First-principles data

Ge-doped m-Hf0.5Zr0.5O2 (P21/c), 6.25 cat% Ge, epitaxially strained to the (111) plane of the polar phase at -1% biaxial strain, in its own lowest-energy orientation, single Hf15Zr15Ge2O64 SQS by r2SCAN+rVV10 (remark: the monoclinic phase is strongly distorted) → O effective coordination number 3.1, average bond length l_av of O 2.101 Å
amorphous SiO2 film surface with an areal OH density of 4.1/nm², Mo(CO)6 adsorbed on a full inhibitor layer of butyl(dimethylamino)dimethylsilane (bound by SiMe2(nBu)(NMe2) + H* → SiC6H15* + C2H7N; 2.1 per nm²), cell footprint 1.45 nm², gas pressure set to 10 Pa by transition-state theory on optB88-vdW//r2SCAN+rVV10 (remark: not checked against measurements; one patch of a glass that a learned potential made; the slab has a lower form; with estimated vibrations) → log10 of the equilibrium fractional coverage by the intact molecule at 250 °C, ignoring reactions -7.5
polar orthorhombic (Pca21) ZrO2 with Y on 6.25% of the cation sites and compensating vacancies on 1.56% of the O sites, (111) film at +2% biaxial strain, one quasi-random Zr30Y2O63 cell, lowest unconstrained path found for polarization reversal in 32 formula units by r2SCAN+rVV10 (remark: not checked against measurements) → polarization reversal barrier 11.6 meV per formula unit
4-layer stack of BN in Ab Bc Ab Bc stacking, site letters run upward through the stack, cations lowercase and anions uppercase by DFT (LDA) (remark: not checked against measurements) → out-of-plane distance between the interfacial atomic planes of layers 1 and 2 from the bottom 3.226 Å, out-of-plane distance between the interfacial atomic planes of layers 2 and 3 from the bottom 3.229 Å, out-of-plane distance between the interfacial atomic planes of layers 3 and 4 from the bottom 3.224 Å
amorphous In-Ga-Zn-O (In:Ga:Zn = 1:1:2), O atom (of those within 4 Å) whose 1s level changes most at interstitial H (charge -1) by HSE06 on r2SCAN geometries (remark: such values missed their lab check; a learned potential made the glass; some sites include a lasting rearrangement of the glass; most sites probably have a lower form) → absolute value of C_Q(¹⁷O), averaged over 21 sites 3.14 MHz, smallest absolute ¹⁷O quadrupole coupling constant C_Q among 21 sites 1.16 MHz, maximum absolute nuclear quadrupole coupling constant C_Q of oxygen-17 among 21 sites 5.01 MHz, variability (1 SD) in the magnitude of the ¹⁷O QCC (C_Q) across 21 sites 0.95 MHz, absolute value of C_Q(¹⁷O), averaged over the 5 sites with 2 In + 2 Zn coordination 2.70 MHz, size of the quadrupole coupling C_Q of ¹⁷O (mean over the 4 sites where it's bonded to 1 In, 1 Ga and 2 Zn) 3.10 MHz
amorphous In-Ga-Zn-O (In:Ga:Zn = 1:3:2), O atom (neighbours Ga at 1.86 Å (which has 4 O), Ga at 1.88 Å (4 O), Zn at 1.95 Å (4 O); 2.41 Å from the defect) at an O vacancy holding one H (charge +1; as H on metal; the missing O was bonded to 2 In, 1 Ga and 1 Zn; nearest metals In at 2.1 Å, In at 2.2 Å, Ga at 2.2 Å, Zn at 2.6 Å and Zn at 3.6 Å) by HSE06 ΔSCF on r2SCAN geometries (remark: not checked against measurements; a learned potential made the glass; without the cell's charged background, about 0.2 eV higher per unit of positive charge) → ΔBE(O 1s) relative to the O mean in the defect-free film 0.42 eV
germanium interstitial in amorphous Al2O3, charge state q = +4, electron chemical potential at midgap, average over the cells' most stable sites by DFT (r2SCAN) (remark: not checked against measurements; a learned potential made the glass) → insertion energy relative to bulk Ge 4.05 eV, incorporation energy relative to an isolated Ge atom 0.18 eV
ordered Hf0.5Zr0.5O2 (Cmmm, No. 65), germanium incorporated on the zirconium sublattice (Ge_Zr) by hybrid DFT (HSE06) (remark: a charge may not be stable) → PL FWHM (300 K, electron capture, initial charge +1) 0.75 eV
gaseous InMe2(Me-amd), name: (N,N'-dimethylacetamidinato)dimethylindium by ωB97X-D3(BJ) → distance between the central In atom and a coordinating C atom 2.144 Å, distance between the central In atom and a coordinating N atom 2.222 Å, bond angle ∠(C–In–C) 131 degrees, ∠C–In–N 111 degrees, bond angle ∠(N–In–N) 60 degrees
gaseous HfCl3(OEt) by PBE0-D3(BJ) → coordination bond length Hf-Cl, central atom to ligand 2.327 Å, coordination bond length Hf-O, central atom to ligand 1.858 Å, IAO atomic charge at the Hf center 1.32 e, net Bader charge on the Hf center 2.49 e
dissociation of adsorbed CH3C(CH)OH into adsorbed CH3C(CH)O and H on Cu(111) by harmonic transition-state theory on r2SCAN+rVV10//rev-vdW-DF2 (remark: the same calculation in rev-vdW-DF2 missed its lab check on barriers) → log10 k_fwd (s⁻¹) at 200 °C 6.6, log10 k_fwd (s⁻¹) at 300 °C 7.8, log10 k_fwd (s⁻¹) at 400 °C 8.6, log10 of the reverse reaction rate per site in s⁻¹ at unit coverages and 300 °C 4.2
silicon (Fd-3m, No. 227), substitutional Te on the Si site at the (111) extrinsic stacking fault, defect charge of 0 by r2SCAN (VASP) → relaxation volume far from the fault 10.5 Å3
F⁻ attack on a Ti(OH)2F-OTi(OH)3 cluster representing TiO2 with Ti–O bond rupture in aqueous medium, 3 additional explicit waters, etchant concentration 1 mol/L, via initial coordination of the entering group to the metal by r2SCAN-D4/SMD//B3LYP-D4 (remark: this method missed its lab check; the metal has fewer neighbors than in many solids, so may react far more easily than its film; the metal may hold too few waters; ωB97M-V's barriers on metals are below measured ones; forms with a further bridge, which can be much lower, were left out) → Gibbs free energy of activation ΔG‡ at 25 °C for the greatest climb from the reactants or any previously reached minimum 42.1 kJ/mol, log10 k (Eyring, per bond, k in s⁻¹, 25 °C, 1 M etchant) 5.4
RuO4 adsorbed on bare bixbyite-structured In2O3(111), not dissociated, surface concentration 0.56E14 cm-2 by RPBE-D3//r2SCAN+rVV10 (remark: not checked against measurements; the gap nearly closes, so it's sensitive to the cell and method) → E_ad (negative values indicate attraction to the surface) -0.67 eV
initially bare Ge(100), with buckled dimers (p(2×2)), after adsorbing 12.5 N per nm², removal of one surface atom as Ge(g), 1.28 nm² cell by RPBE//r2SCAN+rVV10 (remark: not checked against measurements; a rebuilt layer, which a real surface needn't reach; an upper bound) → ΔE_rem (minimum over sites found, any ligands supplied by the surface) 3.56 eV
surface step CH2NC* + O* → CHNC* + OH* on the (0001) face of cobalt by harmonic transition-state theory on RPBE//rev-vdW-DF2 → log10 of the forward reaction rate per site in s⁻¹ at unit coverages and 200 °C -1.5, log10 of the forward reaction rate per site in s⁻¹ at unit coverages and 300 °C 1.0, log10 of the forward reaction rate per site in s⁻¹ at unit coverages and 400 °C 2.7, log10 of the reverse reaction rate per site in s⁻¹ at unit coverages and 300 °C 5.6
gas-phase reaction [MgI2]2 → 2 MgI2 by a collision-limit estimate on CCSD(T)//PBE0-D3(BJ) (remark: not checked against measurements) → upper bound on log10(k∞/s⁻¹) at 200 °C 1.3, upper bound on log10(k∞/s⁻¹) at 300 °C 4.1, upper bound on log10(k∞/s⁻¹) at 400 °C 6.0
HF-induced splitting of Si(OH)3-GeH3 (SiGe model cluster) at its Si–Ge bond under aqueous conditions, associative attack at 1 molar etchant, with 3 more water molecules included explicitly by LC-ωPBE-D3(BJ)/SMD//B3LYP-D4 (remark: this method missed its lab check; the change with temperature is unreliable; ωB97M-V's barriers for Ge and SiGe are far above those from measured etch rates) → log10 k (Eyring, per bond, k in s⁻¹, 80 °C, 1 M etchant) 0.6
short-circuited Pd(001)/KNbO3(001)/Pd(001) capacitor with a tetragonal P4mm film, 17 cation planes thick, ending in NbO2, fcc Pd strained to fit the film, abrupt single-domain model, planes counted from the interface that the polarization points away from by r2SCAN+rVV10 (remark: not checked against measurements) → layer-resolved density of states at E_F for cation layer 13 0.26 per eV per cation, layer-resolved density of states at E_F for cation layer 14 0.0045 per eV per cation, layer-resolved density of states at E_F for cation layer 15 0.34 per eV per cation, layer-resolved density of states at E_F for cation layer 16 0.0099 per eV per cation, layer-resolved density of states at E_F for cation layer 17 0.21 per eV per cation
vacuum-separated HfO2 (001) slab containing 6 cation planes and constructed from the non-centrosymmetric orthorhombic structure (space group Pca2_1), c is the polar axis, 1 O per 26 Å² exchanged for Cl on each surface (2 Cl per O), faces assigned from the as-cleaved polarization by PBEsol on r2SCAN+rVV10 geometries (remark: not checked against measurements) → total energy of the corresponding bulk phase relative to the bulk m-phase (P21/c) 60.0 meV per cation
amorphous In-Ga oxide (In:Ga = 1:2), O atom (bonded to 2 In and 1 Ga; 3.87 Å from the defect) at an O vacancy holding one H (charge -1; as H on metal; the missing O was bonded to 2 In and 2 Ga; nearest metals Ga at 1.9 Å, Ga at 2.4 Å, In at 2.5 Å, In at 2.6 Å and In at 2.7 Å) by LAK on r2SCAN geometries (remark: such values missed their lab check; a learned potential made the glass; metals trap two of the electrons, and in HSE06 such forms are almost never as stable as charge +1) → ¹⁷O C_Q 5.33 MHz
gas-phase dissociative electron attachment e⁻ + nHexNH2 → NH2CH2CH2CH2CH2⁻ + C2H5, parent molecule: hexylamine by CCSD(T)//ωB97X-D3(BJ) (remark: not checked against measurements) → thermodynamic threshold (T = 0 K) 3.49 eV
amorphous In-Ga-Zn-O (In:Ga:Zn = 3:2:1), O atom (bonded to 1 In, 1 Ga and 1 Zn; to 2 Ga and 1 Zn without the defect; 1.47 Å from the defect) at interstitial H (charge -1; as a hydroxyl; nearest metals Ga at 2.3 Å, Zn at 2.5 Å, Ga at 2.6 Å, In at 2.8 Å and In at 2.8 Å) by LAK on r2SCAN geometries (remark: such values missed their lab check; a learned potential made the glass; metals trap two of the electrons, and in HSE06 such forms are almost never as stable as charge +1; includes a lasting rearrangement of the glass) → ¹⁷O C_Q -4.08 MHz
gaseous BBr2, name: boron dibromide by binary-encounter-Bethe (BEB) theory on Hartree-Fock orbitals with an ωB97M-V threshold (remark: not checked against measurements) → ⟨σ_ion v⟩ for Maxwellian electrons at kT_e = 2 eV 3.6e-16 m³/s, ⟨σ_ion v⟩ for Maxwellian electrons at kT_e = 3 eV 2.6e-15 m³/s, ⟨σ_ion v⟩ for Maxwellian electrons at kT_e = 5 eV 1.6e-14 m³/s, ⟨σ_ion v⟩ for Maxwellian electrons at kT_e = 10 eV 7.5e-14 m³/s